Simulation summary

At the HSE06 level, the point defect Os<sub>C</sub> in diamond (carbon) (charge -1, spin 1/2, about C3v symmetry, nucleus: C with 4 C at 1.52 to 1.55 Å, 4.03 Å from the atom with the most spin, mean of 3 alike) shows a ¹³C Fermi contact term a of 24.4 MHz, an anisotropic ¹³C HFC A<sub>aniso</sub> (A∥ = A<sub>iso</sub> + 2A_aniso) of 1.40 MHz, a spin density integrated over the atom's Voronoi cell of 0.013 electrons, a s-orbital spin population in the atom's PAW sphere of 0.003 electrons and a p contribution to the site's PAW-sphere spin magnetisation of 0.007 electrons.